First-principles data

crystal & case & functional & remark & result \\
\hline
bare Co(0001) & surface Co atom (bonded to 9 Co, and to Cl of the adsorbate; 0.1 Å above the adsorbate-free surface's top heavy atom; one of 10 alike) beside reacted GeCl4 (split into Ge (on Co) and 4 × Cl (on Co)), coverage 1.19 per nm² & PBEsol ΔSCF on r2SCAN+rVV10 geometries & its lab check passed, but had no case like this; its calibration, in a metal, may not carry over; other products may be lower; about the mean of a spin-split line & binding energy of the Co 2p3/2 photoemission line (zero at the Fermi level, calibrated using one measured line) 778.18 eV \\
bare W(110) & Co atom (bonded to 7 C, and to W of the surface) of intact adsorbed CoCp(CO)2, coverage 0.88 per nm² & PBEsol ΔSCF on r2SCAN+rVV10 geometries & its lab check passed, but had no case like this; its calibration, in a metal, may not carry over; at best metastable, as a reacted form is lower; less sure for a transition metal in a compound & binding energy of the Co 2p3/2 photoemission line (zero at the Fermi level, calibrated using one measured line) 779.30 eV \\
α-cristobalite SiO$_{2}$(101) surface with 4.9 single silanol groups per nm² & Co atom (in a molecule with no bond to the surface; bonded to 5 C and Co; one of 2 alike) of intact adsorbed dicobalt hexacarbonyl tert-butylacetylene, adsorption density 0.61 nm⁻² & PBEsol ΔSCF on r2SCAN+rVV10 geometries & its lab check passed, but had no case like this; its calibration, in a metal, may not carry over; less sure for a transition metal in a compound & Co 2p3/2 BE (vs. E$_{vac}$ of the adsorbate-free surface, one-point calibration to experiment) 786.48 eV \\
bare CoSi$_{2}$(111) slab whose topmost trilayer is Si–Co–Si & surface Co atom (bonded to 7 Si, and to Al of the adsorbate; 0.5 Å below the adsorbate-free surface's top heavy atom) beside reacted AlMeCl2 (split into AlCl2 (on Co) and CH3 (on Si)), adsorption density 0.91 nm⁻² & PBEsol ΔSCF on r2SCAN+rVV10 geometries & its lab check passed, but had no case like this; its calibration, in a metal, may not carry over; other products may be lower & binding energy of the Co 2p3/2 photoemission line (zero at the Fermi level, calibrated using one measured line) 778.53 eV \\
clean (10$\bar{1}$0) surface of GaN & Co atom (bonded to 7 C, and to Ga of the surface) of intact adsorbed CoCp(CO)2, adsorption density 1.01 nm⁻² & r2SCAN ΔSCF on r2SCAN+rVV10 geometries & its lab check passed, but had no case like this; its calibration, in a metal, may not carry over; less sure for a transition metal in a compound & Co 2p3/2 BE (vs. E$_{vac}$ of the adsorbate-free surface, one-point calibration to experiment) 785.54 eV \\
clean (10$\bar{1}$0) surface of AlN & Co atom (in C12H10Co2O6; bonded to 5 C, and to Al of the surface) of reacted dicobalt hexacarbonyl tert-butylacetylene (rearranged), adsorption density 0.59 nm⁻² & r2SCAN ΔSCF on r2SCAN+rVV10 geometries & its lab check passed, but had no case like this; its calibration, in a metal, may not carry over; other products may be lower; less sure, as electrons probably drifted into a level that the hole pulls down; less sure for a transition metal in a compound & Co 2p3/2 BE (vs. E$_{vac}$ of the adsorbate-free surface, one-point calibration to experiment) 785.84 eV \\
α-Al$_{2}$O$_{3}$ (0001) (hydroxylated, bridging OH: 15.3 nm⁻²) & Co atom (in a molecule with no bond to the surface; bonded to 7 C) of intact adsorbed CoCp(CO)2, adsorption density 0.73 nm⁻² & r2SCAN ΔSCF on r2SCAN+rVV10 geometries & its lab check passed, but had no case like this; its calibration, in a metal, may not carry over; less sure for a transition metal in a compound & Co 2p3/2 BE (vs. E$_{vac}$ of the adsorbate-free surface, one-point calibration to experiment) 785.77 eV \\
bare, unpassivated ($\bar{1}$11) surface of the monoclinic polymorph of HfO$_{2}$ & Co atom (in C11H10Co2O5; bonded to 5 C and Co) of the adsorbed product of the step CCTBA → CO* + C11H10Co2O5* (CCTBA dissociates at its Co-C bond), adsorption density 0.76 nm⁻² & HSE06 ΔSCF on r2SCAN+rVV10 geometries & its lab check passed, but had no case like this; its calibration, in a metal, may not carry over; the product may have lower forms; less sure for a transition metal in a compound & Co 2p3/2 BE (vs. E$_{vac}$ of the adsorbate-free surface, one-point calibration to experiment) 785.93 eV \\